compound & case & theory & remark & optical permittivity along a & optical permittivity along b & optical permittivity along c \\
\hline
perovskite-type SrHfO$_{3}$ co-doped on the Sr sublattice with 1 Bi and 1 Li per 8 formula units & cell relaxed to zero stress, most favorable configuration found, in space group Pm, pseudocubic coordinate system with a ≤ b ≤ c & DFT-PBEsol & the same calculation in PBEsol on the r2SCAN+rVV10 structure missed its lab check & 4.61 & 4.56 & 4.59 \\
perovskite BaZrO$_{3}$ with 1 substitutional Zn_Zr and 1 V_O in 8 formula units & minimum-energy configuration among those sampled, fully optimized, Cm symmetry, a ≤ b ≤ c in pseudocubic notation & PBEsol on r2SCAN+rVV10 geometries & this method missed its lab check; its symmetry isn't settled & 4.86 & 4.86 & 4.82 \\
TiO$_{2}$:Ce (rutile, 1 Ce_Ti in 16 f.u.) & stress-free, space group Fmm2, the ideal rutile cell's axes a ≤ b & DFT (LDA) & the same calculation in PBEsol on the r2SCAN+rVV10 structure missed its lab check; the rutile cell can't hold a distortion that may lower it; its symmetry isn't settled & 7.39 & 7.39 & 8.73 \\
perovskite BaZrO$_{3}$ with 2 substitutional Er_Zr and 1 V_O in 8 formula units & most stable configuration found, relaxed to zero stress, Pmm2, a$_{pc}$ ≤ b$_{pc}$ ≤ c$_{pc}$ & PBEsol on r2SCAN+rVV10 geometries & this method missed its lab check & 4.79 & 4.71 & 4.76 \\